Calculated properties

monoclinic ZrO2 [P21/c], C on O's site next to Nb on Zr's site, charge 0, spin 1/2, on the O site with 4 Zr at a mean 2.21 Å, about C1 symmetry, nucleus: Zr with 6 O at 2.04 to 2.32 Å and 1 C at 2.27 Å, 2.27 Å from the atom with the most spin by PBEsol on HSE06 geometries (remark: hardly checked against measurements for such a metal; this charge is never the stable one; the isotropic part lacks core polarization) → ⁹¹Zr dipolar hyperfine term T (A∥ = a_iso + 2T) -5.24 MHz
a-InGaZnO (In:Ga:Zn = 1:3:6), O atom (bonded to 2 Ga and 1 Zn; 3.78 Å from the defect) at interstitial H (charge +1; as a hydroxyl; nearest metals Zn at 2.3 Å, Zn at 2.4 Å, Ga at 2.5 Å, Zn at 2.6 Å and Ga at 2.7 Å) by r2SCAN meta-GGA (remark: not checked against measurements; a learned potential made the glass; without the cell's charged background, about 0.2 eV higher per unit of positive charge; with the core hole its sign may differ) → initial-state O 1s binding energy relative to the average for oxygen in the defect-free film 0.51 eV, initial-state ΔBE(O 1s) vs. the same atom without the defect 0.06 eV
gallium zinc oxide (amorphous, 1 Ga per 5 Zn), O atom (bonded to 4 Zn; 2.92 Å from the defect) (the lower in coupling of 2 such) at an O vacancy holding one H (charge +1; as H on metal; the missing O was bonded to 5 Zn; nearest metals Zn at 1.9 Å, Zn at 2.3 Å, Zn at 2.3 Å, Zn at 2.4 Å and Zn at 2.7 Å) by LAK on r²SCAN geometries (remark: such values missed their lab check; a learned potential made the glass) → ¹⁷O C_Q -4.08 MHz
Si36F8O68 model of FSG (SiOF) containing 7 atom % F, reaction Si-F + H2S → Si-SH + HF of one molecule with one Si-F bond, at one 1.58 Å bond picked for a low transition state and for a low product, with the attacked Si bonded to 1 F and 3 O, and the leaving F to 1 Si by rev-vdW-DF2 on r²SCAN+rVV10 geometries (remark: not checked against measurements; the glass is a bond-switching model) → energy of the molecular precursor state relative to the gas-phase molecule plus the empty glass -0.38 eV
gaseous H2S, name: hydrogen sulfide by G0W0@ωB97X-D3(BJ)//ωB97X-D3(BJ) (remark: not checked against measurements) → electron binding energy of occupied level 4, numbered downward from the highest with degenerate levels taken together 23.6 eV
4H-SiC [#186], complex of a Mg-on-Si substitution and a Mg-on-Si substitution, 4H polytype, charge 0, spin 2, on the hexagonal site of Si and the quasi-cubic site of Si, about C1 symmetry, nucleus: C with 2 Si at 1.81 to 1.82 Å and 2 Mg at 2.06 to 2.09 Å, with the most spin by HSE06 hybrid DFT (remark: a state with opposed spins is lower; the ground state is unsure) → smallest-magnitude principal component of the carbon-13 HFC tensor 3.13 MHz, principal ¹³C hyperfine coupling constant of intermediate magnitude -3.28 MHz, largest-magnitude principal value of the ¹³C hyperfine tensor 36.9 MHz, core polarisation term of the ¹³C isotropic HFCC -18.5 MHz
indium zinc oxide (amorphous, 1 In per 1 Zn), Zn atom (bonded to 4 O; 3.99 Å from the defect) at an O vacancy (charge +2; the missing O was bonded to 4 In; nearest metals In at 2.6 Å, In at 2.7 Å, In at 2.7 Å, In at 2.8 Å and Zn at 3.4 Å) by LAK on r²SCAN geometries (remark: such values missed their lab check; a learned potential made the glass; includes a lasting rearrangement of the glass; the sign means little, as η is near 1) → ⁶⁷Zn NQCC (C_Q) 19.7 MHz
normal-density amorphous SiO2 generated by bond switching, one HF molecule, at one cell's bottleneck, in a ring of 7 Si and 7 O atoms, centred 2.38 Å from the nearest atom of the undisturbed glass, closest contact H to O 1.57 Å by transition-state theory on r²SCAN+rVV10 (remark: not checked against measurements; the glass is a bond-switching model; may hold only below about 10^3 Pa; uncertain by an order of magnitude or more; a real film may be far more permeable) → log₁₀ gas permeability in mol·m/(m²·s·Pa), that cell, dilute limit, 25 °C -13.0